First-principles data

a regular Si-O bond near the interface of amorphous SiO2 on β-Ga2O3(-201), 1.7 Å into the amorphous SiO2 from interface 1, total charge 0, reaction: Si-O + H2 → Si-H + H-O
functional: HSE06 + transition-state theory with a kT/h prefactor
remark: one path at one site in one model; the bonds that change differ from those named; an end point may not be fully relaxed; more than one step, with one saddle converged; the reactants have a lower arrangement; not checked against measurements
log10 of the zero-point-corrected forward rate per second (at 125 °C): -0.9
log10 of the zero-point-corrected forward rate per second (at 400 °C): 5.0

amorphous In-Zn oxide (In:Zn = 2:1), O atom (bonded to 4 In at 2.17 to 2.41 Å), defect-free, quenched sample 8
functional: LAK on r2SCAN geometries
remark: such values missed their lab check; a learned potential made the glass; the sign means little, as η is near 1
quadrupole coupling C_Q of ¹⁷O: 1.91 MHz